First-principles data

| Formula | Symmetry | Case | Theory | Remark | Result |
|---|---|---|---|---|---|
| Rh5MoV4 | P4/mmm | Nb_V (site 2 of 2), 12.5% Nb-doped | r2SCAN meta-GGA | - | electronic DOS in a window of about ±0.4 eV centered on the Fermi energy 0.958 states/eV per atom |
| HfPd6Al | P4/mmm | Ag substituting for Pd (next to 4 Hf and 8 Pd), 1 in 24 | BEEF-vdW | doubtful | electronic DOS in a window of about ±0.4 eV centered on the Fermi energy 0.361 states/eV per atom |
| A15 CoV3 | - | - | AM05 | - | electronic DOS in a window of about ±0.4 eV centered on the Fermi energy 1.065 states/eV per atom |
| W4TaGe2Si8 | I4/mmm | Al_Si (site 2 of 4), 12.5% Al-doped | DFT (PBEsol) | - | electronic DOS in a window of about ±0.4 eV centered on the Fermi energy 0.243 states/eV per atom |
| In8CoCa2 | P4/mmm | V_Ca^0, simulation box of 33 atoms | r2SCAN meta-GGA | - | electronic DOS in a window of about ±0.4 eV centered on the Fermi energy 0.456 states/eV per atom |
| Ni4Mg3P4 | C2/m | Ni_Mg^0 (6-fold site), simulation box of 33 atoms | r²SCAN+rVV10 | - | electronic DOS in a window of about ±0.4 eV centered on the Fermi energy 0.408 states/eV per atom |
| SnCuBa | P-6m2 | Sn_i^0, simulation box of 24 atoms | r²SCAN+SOC | - | electronic DOS in a window of about ±0.4 eV centered on the Fermi energy 0.554 states/eV per atom |
| ScCo4Zn | F-43m | - | r²SCAN+rVV10 | - | electronic DOS in a window of about ±0.4 eV centered on the Fermi energy 0.876 states/eV per atom; spin polarization P close to the Fermi level -53.58 %; maximum spin magnetic moment on a single atom 1.756 Bohr magnetons |